Calculated properties

HSE06 run on bismuth chromite [Pnma] finished: calculated minimum direct band gap = 3.56 eV, mass density = 8.89 g/cc; vs experimental value: BiCrO3 (perovskite, C2/c): density = 8.715 g/cm³ (from unit-cell volume)